DFT results

interface between SiO<sub>2</sub> and Si(110), Si dangling bond (backed by three Si, a centre of the Pb family) near the interface, 0.9 Å into the Si from interface 1, total charge 0, reaction: Si• + NH3 → Si-NH2 + H by HSE06 (remark: one path at one site in one model; the released atom ends up bonded, not free; an end point may not be fully relaxed; the path dips below its start; not checked against measurements) -> reaction energy 0.18 eV
trivalent silicon defect bonded to three oxygen atoms near the interface of SiO<sub>2</sub> on the polar faces of 4H-SiC, 4.6 Å into the amorphous SiO2 from interface 1, the Si face, (0001), of 4H-SiC against SiO2, total charge 0, reaction: Si• + H2O → Si-OH + H by LC-ωPBE (remark: one path at one site in one model; not checked against measurements) -> reaction energy -0.55 eV